{"compound": "missing O atom with 2 H atoms added, near the boundary of amorphous SiO2 on amorphous InGaZnO4", "system": "0.7 angstroms inside the InGaZnO4 (amorphous) from interface 2", "method": "r2SCAN", "remark": "one site in one model; a lower structure may be missing; the passivant doesn't stay bonded at the defect; binding against interstitial H probably comes from the glass's unlike sites, not an attraction; includes a wider rearrangement of the stack; an unsure charge correction; its depth differs with its charge; not checked against measurements", "binding energy (positive if bound) relative to 2 separate atoms of interstitial H 4.1 Å into the amorphous SiO2 (Fermi level at mid-gap of amorphous InGaZnO4) [eV]": 1.60}